When NaTh2As3 in Immm, no. 71 is calculated with r2SCAN+rVV10, the electron DOS mass is 0.39 m0, the m*e along the lightest axis is 0.21 m0, the maximum directional electron effective mass is 1.03 m0, the energy separation to the next conduction band at the CBM is 1.56 eV, the density of states effective mass of holes mdh is 1.05 m0 and the minimum eigenvalue of the hole effective-mass tensor is 0.41 m0.

When Li2BeSiTe4 in I-4 is calculated with r2SCAN, the electron DOS mass is 0.65 m0, the m*e along the lightest axis is 0.51 m0, the maximum directional electron effective mass is 0.79 m0, the energy separation to the next conduction band at the CBM is 1.09 eV, the density of states effective mass of holes mdh is 0.51 m0 and the minimum eigenvalue of the hole effective-mass tensor is 0.43 m0.

When ZrMo2O8 in C2/m, no. 12 is calculated with r2SCAN+rVV10, the electron DOS mass is 1.29 m0, the m*e along the lightest axis is 0.66 m0, the maximum directional electron effective mass is 3.53 m0, the energy separation to the next conduction band at the CBM is 0.53 eV, the density of states effective mass of holes mdh is 4.35 m0 and the minimum eigenvalue of the hole effective-mass tensor is 1.90 m0.

We ran r2SCAN+rVV10 on LiMnAs in P4/nmm, no. 129 and found that its electron DOS mass is 5.39 m0, its m*e along the lightest axis is 1.58 m0, its maximum directional electron effective mass is 4.54 m0, its energy separation to the next conduction band at the CBM is 0.00 eV, its density of states effective mass of holes mdh is 2.44 m0 and its minimum eigenvalue of the hole effective-mass tensor is 0.61 m0.

We ran r2SCAN+rVV10 on SrMgGe in Pnma, no. 62 and found that its electron DOS mass is 0.53 m0, its m*e along the lightest axis is 0.12 m0, its maximum directional electron effective mass is 0.96 m0, its energy separation to the next conduction band at the CBM is 0.24 eV, its density of states effective mass of holes mdh is 0.63 m0 and its minimum eigenvalue of the hole effective-mass tensor is 0.31 m0.

When KAg2PS4 in I-42m is calculated with r2SCAN+rVV10, the electron DOS mass is 0.26 m0, the m*e along the lightest axis is 0.24 m0, the maximum directional electron effective mass is 0.34 m0, the energy separation to the next conduction band at the CBM is 1.86 eV, the density of states effective mass of holes mdh is 0.53 m0 and the minimum eigenvalue of the hole effective-mass tensor is 0.52 m0.

We ran r2SCAN+rVV10 on PbBI5 in I-4, no. 82 and found that its electron DOS mass is 2.56 m0, its m*e along the lightest axis is 0.23 m0, its maximum directional electron effective mass is 2.82 m0, its energy separation to the next conduction band at the CBM is 0.23 eV, its density of states effective mass of holes mdh is 2.82 m0 and its minimum eigenvalue of the hole effective-mass tensor is 0.14 m0.

We ran r2SCAN+rVV10 on Mg5SiSb2 in R-3m, no. 166 and found that its electron DOS mass is 1.41 m0, its m*e along the lightest axis is 0.20 m0, its maximum directional electron effective mass is 29.92 m0, its energy separation to the next conduction band at the CBM is 0.33 eV, its density of states effective mass of holes mdh is 0.51 m0 and its minimum eigenvalue of the hole effective-mass tensor is 0.13 m0.

When RhI2Br in C2/m is calculated with r2SCAN+D4, the electron DOS mass is 1.71 m0, the minimum energy separation to the next conduction band for states near the CBM is 0.18 eV, the m*e along the lightest axis is 0.63 m0, the maximum directional electron effective mass is 3.37 m0, the energy separation to the next conduction band at the CBM is 0.37 eV and the density of states effective mass of holes mdh is 4.46 m0.

We ran r2SCAN+rVV10 on ordered Hf0.5Zr0.5Se0.5S2.5 in Pm, no. 6 and found that its electron DOS mass is 2.80 m0, its m*e along the lightest axis is 0.08 m0, its energy separation to the next conduction band at the CBM is 0.70 eV, its density of states effective mass of holes mdh is 3.57 m0, its minimum eigenvalue of the hole effective-mass tensor is 0.61 m0 and its effective hole mass mh* along the direction of largest mass is 17.49 m0.

We ran r2SCAN+rVV10 on PbCN2 in P21/m, no. 11 and found that its electron DOS mass is 0.46 m0, its m*e along the lightest axis is 0.25 m0, its maximum directional electron effective mass is 0.70 m0, its energy separation to the next conduction band at the CBM is 2.07 eV, its density of states effective mass of holes mdh is 1.48 m0 and its minimum eigenvalue of the hole effective-mass tensor is 0.31 m0.

We ran r2SCAN+D4 on CuTeSeCl in P21/c, no. 14 and found that its electron DOS mass is 1.56 m0, its minimum energy separation to the next conduction band for states near the CBM is 0.00 eV, its m*e along the lightest axis is 0.74 m0, its maximum directional electron effective mass is 5.76 m0, its energy separation to the next conduction band at the CBM is 0.48 eV and its density of states effective mass of holes mdh is 3.94 m0.